Simulation summary

At the DFT (PBEsol) level, the (100) surface of Fe2CoNi3 (space group Cmmm) (3.5 Å film) shows a density of states within about 0.2 eV of the Fermi level of 1.050 states/eV per atom, a spin polarisation near the Fermi level of -57.22 % and a largest spin moment on one atom of 2.884 μB.